clean amorphous InGaZnO4 surface, surface Zn atom (bonded to 3 O; 1.4 Å below the adsorbate-free surface's top heavy atom) beside reacted H2O (split into OH (on Ga and In) and H (on O)), θ = 0.86 nm⁻² by r²SCAN ΔSCF on r²SCAN+rVV10 geometries (remark: its lab check passed, but had no case like this; one small patch, and a learned potential made the glass; other products may be lower) → Zn 2p3/2 BE shift from the substrate signal 1.05 eV, ΔBE_initial(Zn 2p3/2) vs. substrate peak 0.95 eV, final-state term of ΔE_B(Zn 2p3/2) relative to the substrate peak 0.10 eV